Compound & Symmetry & Case & Method & Remark & Result \\
\hline
[Ni(H2O)6]³⁺ in aqueous solution & - & spin-1/2 octahedral complex & ωB97M-V/SMD//B3LYP-D4 with no outer waters & - & highest occupied orbital eigenvalue εH -12.352 eV; lowest unoccupied molecular orbital (LUMO) energy (state may be diffuse) -4.164 eV; continuum solvation energy -2041.7 kJ/mol; dipole moment about the center of mass 0.01 D \\
4H-SiC & - & Co substituting for Si (CoSi), 4H polytype, charge 0, spin 1/2, on the hexagonal site of Si, about Cs symmetry, nucleus: Si with 4 C at 1.88 to 1.90 Å, 3.08 Å from the atom with the most spin, mean of 2 alike & DD-PBE0 on HSE06 geometries & may be spin-contaminated & N↑ − N↓ in the atom's Voronoi cell 0.002 electrons \\
cubic HfN & No. 225 & Ru substituting for N (RuN) & r²SCAN & - & Bader charge on Ru -2.01 e; Ru magnetic moment 0.0 μ_B; trace of the relaxation volume tensor 15.9 Å^3; d_min(Ru-Hf) 2.42 Å \\
Cr substituting for Se in free-standing monolayer 2H-WSe2 & - & - & HSE06 & may be a broken-symmetry spin state; such sites, shapes and spins missed their lab check & spin magnetic moment per supercell, charge state 0 4 μ_B; spin magnetic moment per supercell, charge state -1 3 μ_B \\
bare (10-10) surface of wurtzite ZnO & - & reaction Zn(HCOO)* + HCOOH(g) → Zn(HCOO)2* + H* (on O) at a top Zn atom (originally bonded to 3 O), simulation cell with a 1.34 nm² cross-section parallel to the surface & ωB97M-V//r2SCAN+rVV10 & not checked against measurements; a state may be metastable & reaction energy ΔE for taking up the ligand -1.74 eV \\
Si-doped ZnO (P63mc, 6.25% of Zn sites substituted, 2.6×10²¹ cm⁻³) & - & without spin-orbit coupling, periodic arrangement of neutral dopant atoms, undoped bulk r2SCAN cell dimensions & r²SCAN & not checked against measurements & doping-induced shift of the lowest sublevel of the split valence band edge -0.691 eV; spectral weight (SW) of the lowest of the levels split from the top of the valence band 8 %; valence band edge shift due to doping (second split component from the bottom) -0.032 eV; VBM spectral weight (second split component from the bottom) 67 % \\
ZrO2 (Pca2₁) doped with Ge at 6.25% of the cation sublattice & - & (111) film, 0% biaxial strain, Zr30Ge2O64 SQS cell, homogeneous polarization switching via the tetragonal phase & GGA-PBEsol & the same calculation in r2SCAN+rVV10 missed its lab check; real films switch at far lower fields & ideal coercive field from the steepest point of the switching energy profile, forward 8.5 MV/cm; ideal coercive field from the steepest point of the switching energy profile, backward 7.2 MV/cm \\
interstitial O in amorphous In-Ga-Zn oxide (In:Ga:Zn = 3:1:1) & - & at a site where it rests at charge 0 as a peroxide ion, with O bonded to Ga at 1.95 Å, Zn at 2.14 Å, In at 2.30 Å, and O bonded to Zn at 2.09 Å, In at 2.26 Å, In at 2.43 Å & HSE06 & a learned potential made the glass; not checked against measurements, and a related check on crystals missed; a single hole may be bound too weakly; one site in one model; includes a lasting rearrangement of the glass & (-/0) level's depth below the conduction band minimum 0.40 eV; (2-/-) level's depth below the conduction band minimum 1.19 eV; (-/0) level relative to the valence band maximum 1.82 eV; (2-/-) level relative to the valence band maximum 1.03 eV \\
amorphous HfO2 with 6.7 OH per nm² & - & reaction O-H* + HfCp(NMe2)3 → O-Hf(C5H5)(NMe2)2* + HNMe2 (HfCp(NMe2)3 = (cyclopentadienyl)tris(dimethylamido)hafnium) at a full inhibitor layer of methanethiol (bound by MeSH + OH* → CH3S* + H2O; 3.3 per nm²), less one molecule per cell,, 1.19 nm² cell, gas at 10 Pa & transition-state theory on optB88-vdW//r2SCAN+rVV10 & not checked against measurements; a spectator ligand has slipped on or left its metal; one patch of a glass that a learned potential made; with estimated vibrations & log10 of the rate constant of the reverse reaction in s⁻¹ at 250 °C 10.8 \\
zinc-blende CdTe & No. 216 & H interstitial (H_i), charge +1, C3v symmetry, local vibrational mode: the highest of 2, mainly a stretch of Te-H & r²SCAN & - & v = 0 → 1 transition wavenumber in this mode's one-dimensional anharmonic potential 1919 1/cm; anharmonic first-overtone frequency 3758 1/cm; ν_anh(0→1) with D replacing H 1380 1/cm; anharmonic isotopic frequency ratio ν_H/νD 1.391; (ν_anh − ν_harm)/ν_harm -4.4 % \\
Cu2O(100) slab with 5.6 bridge-bonded OH per nm² (native Cu oxide model) & - & reaction C4H10O3P* + H2 → BuPO3H2 + H* at a full inhibitor layer of butylphosphonic acid (bound by BuPO3H2 + OH* → PC4H10O3* + H2O; 5.6 per nm²), cell footprint 1.43 nm² & r2SCAN+rVV10 & - & r(H–Cu) for the bond formed, product structure 1.57 Å \\
non-crystalline Al2O3 layer over a non-crystalline InGa3Zn2O8 underlayer & - & Zn atom (bonded to 3 O at 1.92 to 2.12 Å and 1 Cl at 2.36 Å; bonded to the added Cl; 0.2 Å into the amorphous InGa3Zn2O8 from the interface) at an O vacancy with added Cl (charge +1; 0.8 Å into the amorphous InGa3Zn2O8 from the interface) in a stack & r2SCAN ΔSCF on HSE06 geometries & atoms' shifts narrowly missed their lab check; one small model of the interface & Zn 2p core-level shift relative to the same atom in the defect-free structure 0.76 eV \\
gaseous Rh(OAc)2⁺ & - & cation of: bis(acetato)rhodium & ωB97M-V//ωB97X-D3(BJ) & a ground state's spin is unsure & spin multiplicity of the ground state 1 \\
Ga2O3 with an amorphous structure & - & O atom (bonded to 3 Ga at 1.83 to 2.01 Å), defect-free quenched configuration #2 & r²SCAN & such values missed their lab check; a learned potential made the glass & ¹⁷O C_Q 5.41 MHz; electric-field-gradient (EFG) asymmetry η 0.87 \\
adsorbed MoCl2 on Si-terminated tetragonal MoSi2(112) & - & - & optB88-vdW//rev-vdW-DF2 & the same calculation in rev-vdW-DF2 missed its lab check & ΔEf (vs. Mo(s), HCl(g), H2(g)) -2.80 eV \\
the aqueous cleavage of the Ge-Si bond of GeH(SiH3)(OH)-SiH3 (a cluster model of SiGe) by F⁻ & - & 3 further explicit waters, etchant at 1 mol/L, direct path with no adduct & ωB97M-V/C-PCM//B3LYP-D4 & this method missed its lab check; no saddle was found, so a constrained structure stands in for it & Gibbs energy at 25 °C of transition state 1 (Ge–F formation with Ge–Si scission) with respect to the infinitely separated reactants 130.6 kJ/mol \\
Si-I & - & B–Te complex (BSi–TeSi), charge +1, atom: B with 3 Si at 2.08 Å and 1 Te at 2.40 Å, part of the defect & HSE06 ΔSCF on r2SCAN geometries & such values missed their lab check, which had only other elements; one k-point can split like atoms by about 0.3 eV & B 1s core-level binding energy shift relative to substitutional B on the Si site in charge state -1 1.59 eV \\
S at the coincidence interface of Rh(111) with β-Si3N4(0001) & - & substituting for Rh 1.1 Å from the interface plane, one solute atom per 1.56 nm², matched at 25:3 surface cells, rotated by 30°, Si3N4 strained by 2% and 2% & r²SCAN & not checked against measurements; an idealized interface, with no sites tried inside the Si3N4 & ΔE_seg (bulk Rh substitutional reference, negative = exothermic segregation) -2.07 eV \\
(10-14) MnCl2 & - & reaction Mn* + 2 Cl* + 2 CH4(g) → Mn vacancy + Mn(CH3)2(g) + 2 HCl(g) at a top Mn atom (originally bonded to 5 Cl), simulation cell with a 1.58 nm² cross-section parallel to the surface & r2SCAN+rVV10 & this method missed its lab check on which materials etch & overall reaction energy per atom removed 7.26 eV \\
dissociative electron capture by GeO(OH) in the gas phase giving GeO + OH⁻ & - & - & r2SCAN-D4//ωB97X-D3(BJ) & not checked against measurements & thermodynamic energy threshold E_thr at 0 K 0.20 eV \\
Si–Cl hydrolysis of SiCl3-Cl (aqueous, HF-assisted) & - & associative pathway, 3 additional explicit waters, etchant concentration 1 mol/L & LC-ωPBE-D3(BJ)/SMD//B3LYP-D4 & this method missed its lab check & free energy of adduct intermediate IM3 with respect to the isolated reactants at 25 °C 25.2 kJ/mol; relative Gibbs energy of TS4 (Si-Cl bond breaking, 25 °C, separated reactants set to zero) 28.2 kJ/mol; ΔG of the product complex vs. separated reactants (25 °C) -18.6 kJ/mol \\
a-InGaZnO (In:Ga:Zn = 1:1:4) & - & Zn atom (bonded to 4 O; 3.70 Å from the defect) at an O vacancy (charge +2; the missing O was bonded to 1 In, 1 Ga and 1 Zn; nearest metals Ga at 1.9 Å, In at 2.1 Å, Zn at 2.3 Å, Zn at 3.2 Å and Zn at 3.3 Å) & r²SCAN & not checked against measurements; a learned potential made the glass; includes a lasting rearrangement of the glass; without the cell's charged background, about 0.2 eV higher per unit of positive charge; with the core hole its sign may differ & ΔEB(Zn 1s, initial state) with respect to the pristine-film Zn average -0.22 eV; Zn 1s binding energy shift without final-state effects, relative to the same atom in the absence of the defect -0.16 eV \\
the aqueous cleavage of the Ge-Sn bond of GeH2(OH)-SnH3 (a cluster model of GeSn) by HF2⁻ & - & 3 further explicit waters, etchant at 1 mol/L, direct path with no adduct & r2SCAN-D4/SMD//B3LYP-D4 & this method missed its lab check; the change with temperature is unreliable & lg(k/s⁻¹) per bond from Eyring theory at 80 °C and c(etchant) = 1 mol/L -2.6 \\
two CsCl-type RuAl(110) electrodes joined by 3.2 Cl atoms per nm² & - & stacking from bottom to top, close-packed rows parallel & RPBE & the same calculation in r2SCAN missed its lab check; an idealized interface & work of separation for the easiest cleavage plane 2.22 J m-2 \\